| Formula | System | Method | Remark | Energy of the transition state relative to the gas-phase reactant [eV] |
|---|---|---|---|---|
| splitting of surface-bound CH3CH(CH3)OH into surface-bound CH3CH(CH3)O and one hydrogen adatom on ruthenium (0001) precovered with methylcyclopentadienyl at an areal density of 1.9 nm⁻² | 1.59 nm² surface supercell | RPBE//rev-vdW-DF2 | any barrier to entering the layer is left out | 0.93 |